Within PBEsol, the Mg_Zn defect in La2 P4 Rh3 Zn1 in P-4m2, tetragonal (1 in every 4 substituted) is found to have a substitutional energy of -0.43 eV.
Within HSE06, the In1 Sc1 Se2(11-20) surface in R-3m, rhombohedral (t_film = 7.7 Å) is found to have a mean nearest-neighbor separation of 2.722 Å, an extent of the slab's atomic coordinates along the surface normal of 6.143 Å and a shortest interatomic distance of 2.557 Å.
The neutral V_Se defect (next to 1 Mo and 2 Nb) in a sheet of Mo2 Nb1 Se6 (27-atom host supercell) was studied in HSE06 (remark: doubtful), where its CBM depth below vacuum equals 5.47 eV.
Within r2SCAN+rVV10, Co2 Cu2 Ni1 in C2/m, monoclinic is found to have a cell volume per atom of 10.9 Å^3/atom.
the Co1 Fe4 Ni1 Pt2(110) surface in P4mm, tetragonal (t_film = 7.5 Å) was studied in PBEsol, where its DOS near EF (about ±0.2 eV) equals 0.998 states/eV per atom, its spin polarisation of the electronic states near the Fermi level equals -53.74 % and its largest local spin magnetic moment μ_spin equals 3.157 Bohr magnetons.
the Ag4 Al1 Au5(110) surface in P4/mmm, tetragonal (t_film = 4.2 Å) was studied in HSE06, where its DOS near EF (about ±0.2 eV) equals 0.286 states/eV per atom.
Within SG4, C7 Ta4 Zr3 in P-1, triclinic is found to have a DOS near EF (about ±0.4 eV) of 0.273 states/eV per atom.
Within PBEsol, the Cr1 N1 Ti1(100) surface in P4/nmm, tetragonal (t_film = 5.9 Å) is found to have a magnetization M of 0.27 μB/atom.
Ag4 Al3 Ga1 Te12 Zn4 in P1, triclinic was studied in PBEsol, where its excess enthalpy over a mechanical mixture of Cm AgZnGaTe3 and Cm AgZnAlTe3 equals 0.143 meV/atom.
Ge2 Hf1 Sb2 Sc1 in Imma, orthorhombic was studied in PET-OMAD-S (machine-learned potential), where its bulk modulus B equals 92 GPa.
Within r2SCAN, BeZnMg6S8 in Amm2 is found to have an excess enthalpy over a mechanical mixture of I-42m BeMg3S4 and I-42m ZnMg3S4 of 4.547 meV/atom.
Within r2SCAN, a neutral Pb-on-Se antisite in Pb2SeTe in P4/nmm (32-atom cell) (remark: doubtful: the moment doesn't fit the electron count, so bands are partly filled on this k-mesh) is found to have a net magnetic moment of the simulation cell (spin only) of 1.333 Bohr magnetons and a largest local spin magnetic moment μ_spin of 0.367 Bohr magnetons.
Within rVV10, a neutral Ga vacancy (site 2 of 4) in In4Ga4Se7Te in P1 (32-atom cell, from the pure elements) is found to have a formation enthalpy of 2.05 eV.
Within PBEsol, a (10-10) film of CoPt2O6 (about 13 Å thick (on the ordered crystal's own axes), with S for the outermost O) (remark: doubtful) is found to have a DOS near EF (about ±0.2 eV) of 0.498 states/eV per atom and a spin polarisation of the electronic states near the Fermi level of -48.17 %.
Co2 Cu1 Ti2 in P4/mbm, tetragonal was studied in r2SCAN, where its DOS near EF (about ±0.4 eV) equals 0.700 states/eV per atom, its shear modulus (VRH average) equals 69.46 GPa, its aggregate Young's modulus Y (VRH) equals 183.8 GPa, its c11 equals 248.6 GPa, its c12 equals 148.0 GPa and its c13 equals 118.0 GPa.
Within r2SCAN, the Ag1 Ba4 Mg3(110) surface in P4/mmm, tetragonal (t_film = 14.8 Å) is found to have a vacuum work function of 2.50 eV.
Hf6 Zn7 in R-3m, rhombohedral was studied in vdW-DF3-opt2 (remark: doubtful: it includes the strain energy of another functional's geometry), where its ΔHf equals -0.22 eV atom⁻¹.
the C1 N2 Nb3(10-10) surface in P-62m, hexagonal (t_film = 8.9 Å) was studied in N12 (remark: doubtful: it includes the strain energy of another functional's geometry), where its γ_surf equals 2.78 J/m2.
Within r2SCAN, the Cu1 Mg1 P1(11-20) surface in P63mc, hexagonal (t_film = 7.9 Å) is found to have an IP of 4.30 eV.
Au1 Ni1 Sn2 in Pmmn, orthorhombic was studied in r2SCAN, where its DOS near EF (about ±0.2 eV) equals 0.411 states/eV per atom.
Te substituting for S in CdZnSSe in P-4m2 (1 in 8) was studied in r2SCAN, where its substitutional energy equals 0.86 eV.
Within PBEsol, Ta4Re3Ir in Pmmm is found to have a cell volume per atom of 15.9 Å^3/atom.
Within PBEsol, As1 In2 Pd3 in Cmc21, orthorhombic is found to have a bulk modulus B of 124 GPa.
Within HSE06, the Ga_Mn defect in Ge1 In2 Mn1 O6 in R3, rhombohedral (1 in every 4 substituted) (remark: doubtful: it includes the strain energy of another functional's geometry) is found to have a substitutional energy of 1.82 eV.
A (010)-oriented film of Ba2 S3 Y1 (film thickness ~13 Å, plane indexed on the ordered lattice, O replacing the outermost S atoms) was studied in PBEsol, where its DOS near EF (about ±0.2 eV) equals 0.590 states/eV per atom.
The neutral Pt_Rh defect in Pt1 Rh4 in I4/m, tetragonal (30-atom supercell, Pt-rich conditions) was studied in PBEsol, where its formation enthalpy equals -0.03 eV.
the Br2 I2 In2 Sn1(110) surface in C2/m, monoclinic (t_film = 12.4 Å) was studied in rMS-RPBEl, where its CBM depth below vacuum equals 3.41 eV.
Within PBEsol, a (001) film of PdIn (about 10 Å thick, with Al for the outermost In) is found to have a vacuum work function of 4.52 eV.
The (010) surface of MgY3Ir2RhZn2 in Amm2 (12.3 Å film) was studied in HSE06, where its calculated band gap Eg equals 0.00 eV.
Within LDA, the Mo4 V1(100) surface in C2/m, monoclinic (t_film = 18.9 Å) is found to have a vacuum work function of 4.42 eV.
Within MACE-MPA-0 (machine-learned potential), a neutral Ca vacancy in cotunnite-type CaH2 in Pnma (24-atom cell, Ca-rich) is found to have a formation enthalpy of 3.59 eV.
Within r2SCAN, the Al1 Pt2 Y1(10-10) surface in P63/mmc, hexagonal (t_film = 3.7 Å) is found to have a γ_surf of 1.95 J/m2.